Computed values

* N₈Si₃Sn₃ (P6̄): DFT (PBEsol) theoretical largest energy gap near the Fermi level 1.434 eV, theoretical occupied-unoccupied gap 1.434 eV